First-principles data

CdRbAsBr3Cl3 [P1] by DFT (r2SCAN) (remark: without LO-TO splitting) → highest-frequency Γ mode without LO–TO splitting 238 cm⁻¹
ordered Cs0.5K0.5MgSb0.25As0.75 [I4mm], -1.5% (001) biaxial strain by DFT-PBEsol (remark: without LO-TO splitting) → highest-frequency Γ mode without LO–TO splitting 315 cm⁻¹
AgCs2F5 [P4/mmm] by HSE12s → bulk modulus 17 GPa
trigonal Se [P3121], +2.25% shear strain between [0001] and [1-100] by rev-vdW-DF2 → lowest ω_opt(Γ) (< 0 if imaginary) 114.3 cm⁻¹
BeHg3TeS3 [R3m] by r2SCAN+SOC → effective mass of electrons 0.11 m0
InBa2PO6 [Fm-3m], +2.25% (001) biaxial strain by DFT-PBEsol → cell volume per atom 13 Å^3/atom
Al2InNAs2 [P3m1], -1.5% (0001) biaxial strain by SCAN0 → calculated band gap 0.9 eV
SnAu2 [I4/mmm] by DFT (LDA) → density of electronic states g(E) within roughly 0.2 eV on either side of the Fermi level 0.258 states/eV per atom, mean magnitude of the group velocity on the Fermi surface 11.44 10⁵ m/s
ordered Y3MgAl0.5In1.5 [I4mm] by DFT (LDA) (remark: doubtful: it includes the strain energy of another functional's geometry) → heat of formation -0.4 eV/atom
HfTi5CN5 [P3m1] by hybrid DFT (HSE06) → heat of formation -1.7 eV/atom
Pt5SiAs [P4/mmm], on the lattice of Ni5SiAs by DFT (r2SCAN) → calculated band gap 0.0 eV
Sr2Al2Si2P3N3 [P1] by vdW-DF2 → effective mass of electrons 0.40 m0